Task: estimate the rev-vdW-DF2 result for the elementary step cyclo[C(CH2CH3)(SiCl)CHCHCHCH]_ads → cyclo[C(CH2CH3)(Si)CHCHCHCH]_ads + Cl_ads at the Si-terminated NiSi2(111) surface (remark: not checked against measurements).
Answer: ΔE of reaction with adsorbates at infinite separation -0.08 eV